Simulation summary

* Sn2Nb (space group I4/mmm): TM (remark: doubtful: it includes the strain energy of another functional's geometry) energy relative to the Fddd structure -10.92 meV/atom